When the band of the Si-O stretch of OH bonded to Si (mixed with the bend of OH bonded to Si; motion of the slab's own bonds; the lower in wavenumber of 2 such; one mode per cell) at the reacting site after the step O-H* + O-Ru(EtCp)* → (O)2Ru* + EtCpH (earlier: Ru(EtCp)(dmpd) binds at O-H and loses dmpd as Hdmpd; dmpd = 2,4-dimethylpentadienyl) on amorphous SiO2 with 4.1 OH/nm² (cell area 1.5 nm²) is calculated with rev-vdW-DF2 (remark: not checked against measurements; one small patch, and a learned potential made the glass; the product may have lower forms), the IR intensity per cell from the dynamic dipole normal to the surface is 54 km/mol.
We ran LAK with a full core hole on r²SCAN geometries on an O atom (neighbours Ga at 1.81 Å (which has 4 O), Ga at 1.86 Å (5 O), Zn at 2.00 Å (4 O)) in Ga-Zn-O in the amorphous phase (Ga:Zn at. ratio 2:1) (quenched structure 1, no defects, broadening of 1 eV, energy axis shifted so the ZnO peak matches experiment) (remark: such values missed their lab check; a learned potential made the glass) and found that its O K-edge XANES onset energy at σ = 0.25 Mb is 532.35 eV, its centre of gravity of the oxygen K-edge X-ray absorption spectrum over 528–548 eV is 539.01 eV, its energy position of peak 1 of 3 in the O K-edge X-ray absorption near-edge structure is 534.7 eV, its E_peak (O K-edge XAS, 2nd of 3 peaks) is 540.3 eV and its photon energy at the 3rd of 3 O K-edge absorption maxima is 543.4 eV.
When the band of the twist of CH2 bonded to two C (mixed with the wag of CH2 bonded to two C; C-C stretch of CH2 bonded to two C; the higher in wavenumber of 2 such; 2 modes per cell) at the reacting site after the step Ru(chd)(CO)3 → Ru(chd)(CO)2* + CO (chd = 1,3-cyclohexadiene) on hydroxylated α-Al2O3(0001), with 15.3 bridging OH per nm² (1.4 nm² cell) is calculated with r²SCAN+rVV10 (remark: such values missed their lab check in r2SCAN+rVV10; the product may have lower forms), the lowest harmonic frequency in the band is 1260 cm-1 and the harmonic frequency ω of the band's highest-frequency mode is 1272 cm-1.
We ran rev-vdW-DF2 on SiH2Cl2(ads) → SiHCl2(ads) + H(ads) over Si-precovered (14.4 per nm²) Ru/Si-terminated RuSi(110) of the CsCl type (surface cell area 0.97 nm²) (remark: this method missed its lab check on clean surfaces' barriers; it binds differently on the clean surface) and found that its ΔETS relative to the clean surface (gas-phase reference for both) is 1.75 eV.
We ran PBEsol on HSE06 geometries on the Hf_La–H_i center in hexagonal lanthanum oxide (charge -1, spin 1/2, about Cs symmetry, nucleus: La with 7 O at 2.32 to 2.79 Å, 3.86 Å from the atom with the most spin, mean of 2 alike) (remark: a lower, rearranged state exists; the cell is far too small for this state) and found that its N↑ − N↓ in the atom's Voronoi cell is 0.008 electrons.
We ran HSE06 on r²SCAN geometries on In2O3 (cubic, Ia-3) with 6.25% Ce occupancy of the In sublattice (1.9×10²¹ cm⁻³) (neutral impurity under periodic boundary conditions, site surrounded by 6 O, site-symmetry group 2, cell held at the undoped r2SCAN lattice, without spin-orbit coupling) (remark: this method missed its lab check; another form is close in energy, and other methods may prefer it; dopant states pin the Fermi level, so the carrier count is an estimate) and found that its EF − E_VBM is 3.484 eV and its energy upshift ΔE of the fundamental absorption edge is 0.897 eV.
We ran PBE0-D4//rev-vdW-DF2 on the sublimation 1/2 Fe2(C4H14NSi2)4(s) → FeC8H28N2Si4(g) (C4H14NSi2 has SMILES C[SiH](C)[N-][SiH](C)C) (molecular crystal, space group P-1, 1 formula unit per primitive cell) (remark: the same calculation in rev-vdW-DF2 missed its lab check on differences between like compounds; the crystal's bond lengths may be wrong, to judge by measurements) and found that its molar sublimation enthalpy Δ_subH_m(298 K) is 163.8 kJ mol⁻¹.
We ran r²SCAN molecular dynamics on the recoil ejection of NH4 from the surface of aminated monoclinic HfO2(001), with 3.8 bridging NH2 and 3.8 bridging OH per nm², then modified (added HCl: 5.7 per nm²) (kick along the outward normal to the group NH4 as a whole, which has no covalent bonds to the surface and whose N lies 0.54 Å below the highest atom, 1.06 nm² cell at 0 K, one trajectory after a recoil of 1.122 eV, the departing fragment being the kicked atoms with any ligands that hung on them, less any that have broken away) (remark: may be off, as the trajectory didn't conserve energy well) and found that its restoring (binding) force on the ejecting fragment at 175.3 fs is 0.09 eV/Å.
When Be on Ga's site in β-Ga2O3 (space group C2/m) (charge 0, spin 1/2, on the Ga site with 4 O at a mean 1.84 Å, about Cs symmetry, nucleus: Ga with 4 O at 1.83 to 1.87 Å, 3.36 Å from the atom with the most spin, mean of 2 alike) is calculated with r²SCAN on HSE06 geometries (remark: the isotropic part lacks core polarization; in a test radical the isotropic part was over 25% off the all-electron value), the Fermi contact term for ⁶⁹Ga is -6.34 MHz and the axial hyperfine coupling constant b of ⁶⁹Ga (with A∥ = a + 2b) is 0.39 MHz.
We ran LC-ωPBE-D3(BJ)/SMD//B3LYP-D4 on the NH3-promoted aqueous hydrolysis of Si(OH)3-H at the Si-H bond (3 additional explicit water molecules, 1 M etchant, associative mechanism) (remark: this method missed its lab check) and found that its Gibbs free energy barrier at 25 °C (largest rise from the reactants or any preceding minimum) is 78.3 kJ mol⁻¹ and its log10 of the Eyring rate constant per bond (s⁻¹) at 25 °C and 1 M etchant is -0.9.
When the gas-phase ion-pair formation e⁻ + AsH(OiPr)2 → AsH(OiPr)⁻ + OiPr⁺ (rearranged) + e⁻ is calculated with B2GP-PLYP-D3(BJ)//ωB97X-D3(BJ) (remark: not checked against measurements), the minimum energy thermochemically required for the reaction at 0 K is 7.83 eV.
When a vanadium dopant on a Zr site in monoclinic zirconia (space group P2_1/c) (charge +2, spin 1/2, about C1 symmetry, nucleus: Zr with 7 O at 2.03 to 2.23 Å, 2.22 Å from the atom with the most spin) is calculated with r²SCAN on HSE06 geometries (remark: hardly checked against measurements for such a metal; a lower, rearranged state exists; the isotropic part lacks core polarization; in a test radical the isotropic part was over 25% off the all-electron value), the ⁹¹Zr anisotropic hyperfine coupling constant b (A∥ = a + 2b) is -0.50 MHz.
When the La_Hf–Si_Hf center in hafnium silicate (space group I4_1/amd) (charge -2, spin 1/2, about C1 symmetry, nucleus: La with 8 O at 2.29 to 2.46 Å, part of the defect, 3.29 Å from the atom with the most spin) is calculated with DD-PBE0 on HSE06 geometries (remark: the isotropic part lacks core polarization), the isotropic HFCC for lanthanum-139 is 5.64 MHz and the b(¹³⁹La) (A∥ = a_iso + 2b) is 0.76 MHz.
We ran transition-state theory on PBEsol on a single Rh adatom at an A-type step on Rh(111) with 50% Sn in the edge row, at every other site (remark: the same calculation in r2SCAN+rVV10 missed its lab check on barriers; the added element's arrangement is assumed; the prefactor is assumed, and may be tenfold off; only a scale, as the barrier is under 3 kT) and found that its single-path rate of terrace migration by hopping at 400 °C is 3.9e+11 s⁻¹.
When the reaction RuCl2(CO)3* → RuCl(CO)3* + Cl* on Ru(0001) precovered with 15.7 Zn per nm² (1.02 nm² cell) is calculated with rev-vdW-DF2 (remark: this method missed its lab check on clean surfaces' barriers), the transition-state energy relative to the gas-phase reactant is -2.09 eV and the ΔETS relative to the clean surface (gas-phase reference for both) is 2.71 eV.
We ran r2SCAN on the polar Pca2₁ phase of Hf0.5Zr0.5O2 with 6.25 cat.% Ca and compensating vacancies on 3.12% of O sites ((111) thin film, in-plane biaxial strain 0%, one Hf15Zr15Ca2O62 quasirandom supercell, homogeneous ferroelectric switching along the Pbcm path in which O²⁻ penetrates the cation planes) (remark: not checked against measurements) and found that its barrier height for polarization switching is 152.9 meV per formula unit, its reaction energy of polarization switching, E_final − E_initial, without dopant rearrangement is 1.3 meV per formula unit and its half of the polarisation reversal 2P_s along the c-axis is 65.0 μC cm⁻².
We ran transition-state theory with Eckart tunneling on ωB97M-V//ωB97X-D3(BJ) on the abstraction reaction Zn(C2H5)2 + O → Zn(CH3CH)(C2H5) + OH in the gas phase (remark: in ωB97M-V at 300 °C it's limited by collisions, so only an upper bound; overstated, as the saddle lies below the reactants; the pair may be trapped as a complex) and found that its high-pressure-limit log₁₀(reaction efficiency per collision) at 100 °C is 0.0, its high-pressure-limit log₁₀(reaction efficiency per collision) at 200 °C is 0.0, its high-pressure-limit log₁₀(reaction efficiency per collision) at 300 °C is 0.0 and its high-pressure-limit log₁₀(reaction efficiency per collision) at 400 °C is 0.0.
When a C atom (bonded to 2 H, N and C; C-N 1.50 Å, C-C 1.52 Å; one of 2 alike) of intact adsorbed SiH2(NEt2)2 on amorphous InGaZnO4 with 6.9 OH per nm² (coverage 0.43 per nm²) is calculated with r²SCAN on r²SCAN+rVV10 geometries (remark: one small patch, and a learned potential made the glass; the surface is metastable, as it has a lower form; at best metastable, as a reacted form is lower; a bond of the surface opens), the Bader atomic charge q(C) in the electronic ground state is 0.33 e, the final-state partial charge on C from Bader analysis, including the charge of the core hole is -0.75 e, the core-hole-induced increase in the adsorbate's Bader electron count (overestimates CT) is 0.14 and the range (max − min) of C 1s shifts over like atoms in the initial-state approximation is 0.28 eV.
When a parallel-plate capacitor of wurtzite-type Al0.67Sc0.33N(0001) with both Mo(110) plates grounded (8 cation planes thick, ordered alloy with zigzag chains of the rarer cation, bcc Mo strained to fit the film, abrupt single-domain model, with Hf in place of all the outermost cations at its top interface, polarized away from the top interface, planes counted from the interface that the polarization points away from) is calculated with r²SCAN+rVV10 (remark: not checked against measurements), the avg. cation Bader charge, cation plane no. 7 is 2.22 e and the avg. cation Bader charge, cation plane no. 8 is 2.03 e.
We ran rev-vdW-DF2 on the H-transfer step from adsorbed CHCHCHCHCCH2C to the Ir(100) surface, CHCHCHCHCCH2C* → CHCCHCHCCH2C* + H* (remark: this method missed its lab check) and found that its energy barrier for the surface reaction from the adsorbed initial state is 0.13 eV.
We ran HISS on V_O near the SiO2/4H-SiC(11-20) interface (0.0 Å into the amorphous SiO2 from interface 1, total charge +1, reaction: Si-H-Si → Si-Si + H on a nearby anion) (remark: one path at one site in one model; not checked against measurements) and found that its activation barrier in the forward direction is 1.99 eV, its reverse barrier is 2.00 eV and its ΔE = E_final − E_initial is -0.01 eV.
When MoCl5-then-(CH3)3CNH2 thermal ALD of Mo2N on Mo/N-terminated β-Mo2N (001) (doses: 10 Pa for 2 s then 100 Pa for 10 s, with 5 s purges) is calculated with a mean-field microkinetic model on RPBE//rev-vdW-DF2 (worse than guessing on published processes) (remark: this model missed its lab check; the model lacks some of a nitride's states, so a lack of growth may be false; no growth of Mo2N; that may be false, as this functional puts deposition too far uphill), the net Mo loading per cycle at T = 400 °C is -0.016 atoms/nm² and the net N loading per cycle at T = 400 °C is 0.00 atoms/nm².
When Rh_W in the outermost atomic layer of W(100) is calculated with rev-vdW-DF2 (remark: this method missed its lab check on pure metals; a whole plane shifted sideways, so it may depend on the slab's size), the substitutional formation energy E_form (Rh supplied by solid rhodium, W removed to solid tungsten) is -1.23 eV and the E_segr from a like site at 4.6 Å depth to this site (negative if exothermic) is -1.91 eV.
We ran r2SCAN on an additional C atom in a-MoN (single supercell, most stable site, Mo neighbour distances 2.02, 2.07, 2.07, 2.12, 2.16 Å, ZPE-uncorrected) (remark: not checked against measurements; a most stable site has a host atom moved to another place, and a lower one may have been missed; a learned potential made the glass) and found that its solution energy per atom at the lowest-energy site, referenced to diamond is 0.04 eV.